Calculated properties

[DFT (r2SCAN)] Cu3Sn (space group Cmcm): root mean square Fermi velocity = 9.53 10⁵ m/s, a-axis plasma energy ħω_p = 6.41 eV, plasma energy along the b direction = 5.76 eV, plasma frequency along the c axis = 7.06 eV
[DFT (r2SCAN)] Ti2TaMo2 (space group R-3m): root mean square Fermi velocity = 3.04 10⁵ m/s, a-axis plasma energy ħω_p = 3.88 eV, plasma energy along the b direction = 3.88 eV, plasma frequency along the c axis = 4.12 eV
[DFT (r2SCAN)] Sc2SeS (space group R-3m): root mean square Fermi velocity = 4.79 10⁵ m/s, a-axis plasma energy ħω_p = 4.38 eV, plasma energy along the b direction = 4.38 eV, plasma frequency along the c axis = 2.53 eV
[DFT (r2SCAN)] Mg2Pd2Ga (space group C2/c): root mean square Fermi velocity = 7.08 10⁵ m/s, a-axis plasma energy ħω_p = 4.22 eV, plasma energy along the b direction = 3.81 eV, plasma frequency along the c axis = 6.25 eV
[DFT (r2SCAN)] Y5SbSe4 (space group Immm): root mean square Fermi velocity = 7.21 10⁵ m/s, a-axis plasma energy ħω_p = 5.01 eV, plasma energy along the b direction = 5.59 eV, plasma frequency along the c axis = 4.37 eV
[DFT (r2SCAN)] Ca2AuZn3 (space group Cm): root mean square Fermi velocity = 5.21 10⁵ m/s, a-axis plasma energy ħω_p = 3.93 eV, plasma energy along the b direction = 4.99 eV, plasma frequency along the c axis = 3.82 eV
[DFT (r2SCAN)] hP16-tungsten triboride: root mean square Fermi velocity = 6.79 10⁵ m/s, a-axis plasma energy ħω_p = 2.53 eV, plasma energy along the b direction = 2.53 eV, plasma frequency along the c axis = 3.50 eV
[DFT (r2SCAN)] HfTi2Sn (space group Cmcm): root mean square Fermi velocity = 2.19 10⁵ m/s, a-axis plasma energy ħω_p = 1.81 eV, plasma energy along the b direction = 1.63 eV, plasma frequency along the c axis = 1.14 eV
[DFT (r2SCAN)] Ti3Ge2 (space group P4/mbm): root mean square Fermi velocity = 2.16 10⁵ m/s, a-axis plasma energy ħω_p = 2.28 eV, plasma energy along the b direction = 2.28 eV, plasma frequency along the c axis = 2.09 eV
[DFT (r2SCAN)] WSi (space group P2_13): root mean square Fermi velocity = 4.25 10⁵ m/s, a-axis plasma energy ħω_p = 4.11 eV, plasma energy along the b direction = 4.11 eV, plasma frequency along the c axis = 4.11 eV
[DFT (r2SCAN)] CsBa2Bi2O7 (space group I4/mmm): root mean square Fermi velocity = 5.62 10⁵ m/s, a-axis plasma energy ħω_p = 2.65 eV, plasma energy along the b direction = 2.65 eV, plasma frequency along the c axis = 0.41 eV
[DFT (r2SCAN)] Chevrel-phase NaMo6Se8: root mean square Fermi velocity = 1.56 10⁵ m/s, a-axis plasma energy ħω_p = 1.46 eV, plasma energy along the b direction = 1.46 eV, plasma frequency along the c axis = 1.08 eV
[DFT (r2SCAN)] Y3N2 (space group R-3m): root mean square Fermi velocity = 3.42 10⁵ m/s, a-axis plasma energy ħω_p = 3.38 eV, plasma energy along the b direction = 3.38 eV, plasma frequency along the c axis = 1.45 eV, average plasma frequency parallel to the layers calculated with r2SCAN = 3.38 eV
[DFT (r2SCAN)] SnTa2Se4 (space group Imm2): root mean square Fermi velocity = 3.43 10⁵ m/s, a-axis plasma energy ħω_p = 3.00 eV, plasma energy along the b direction = 1.01 eV, plasma frequency along the c axis = 1.89 eV
[DFT (r2SCAN)] CaAl2Ge2 (space group P-3m1): root mean square Fermi velocity = 3.48 10⁵ m/s, a-axis plasma energy ħω_p = 1.03 eV, plasma energy along the b direction = 1.03 eV, plasma frequency along the c axis = 0.56 eV
[DFT (r2SCAN)] La2IrGa (space group P2_1/m): root mean square Fermi velocity = 3.56 10⁵ m/s, a-axis plasma energy ħω_p = 2.80 eV, plasma energy along the b direction = 3.90 eV, plasma frequency along the c axis = 2.73 eV
[DFT (r2SCAN)] ScRu6P4 (space group P-6m2): root mean square Fermi velocity = 3.51 10⁵ m/s, a-axis plasma energy ħω_p = 2.04 eV, plasma energy along the b direction = 2.04 eV, plasma frequency along the c axis = 4.45 eV
[DFT (r2SCAN)] NbPd2 (space group Immm): root mean square Fermi velocity = 6.08 10⁵ m/s, a-axis plasma energy ħω_p = 7.07 eV, plasma energy along the b direction = 6.14 eV, plasma frequency along the c axis = 4.47 eV
[DFT (r2SCAN)] hcp Ru (space group P63/mmc): root mean square Fermi velocity = 7.29 10⁵ m/s, a-axis plasma energy ħω_p = 8.60 eV, plasma energy along the b direction = 8.60 eV, plasma frequency along the c axis = 9.72 eV
[DFT (r2SCAN)] Ba5SnI5 (space group C2/m): root mean square Fermi velocity = 4.26 10⁵ m/s, a-axis plasma energy ħω_p = 1.75 eV, plasma energy along the b direction = 2.09 eV, plasma frequency along the c axis = 1.72 eV
[DFT (r2SCAN)] WC-type VN (space group P-6m2): root mean square Fermi velocity = 2.99 10⁵ m/s, a-axis plasma energy ħω_p = 1.69 eV, plasma energy along the b direction = 1.69 eV, plasma frequency along the c axis = 1.49 eV
[DFT (r2SCAN)] YAu3 (space group Pmmn): root mean square Fermi velocity = 7.13 10⁵ m/s, a-axis plasma energy ħω_p = 4.75 eV, plasma energy along the b direction = 4.99 eV, plasma frequency along the c axis = 4.37 eV
[DFT (r2SCAN)] tungsten digermanide (space group Pnma): root mean square Fermi velocity = 3.77 10⁵ m/s, a-axis plasma energy ħω_p = 1.47 eV, plasma energy along the b direction = 1.81 eV, plasma frequency along the c axis = 1.59 eV
[DFT (r2SCAN)] BaPdSn (space group Pnma): root mean square Fermi velocity = 4.84 10⁵ m/s, a-axis plasma energy ħω_p = 2.33 eV, plasma energy along the b direction = 2.65 eV, plasma frequency along the c axis = 2.34 eV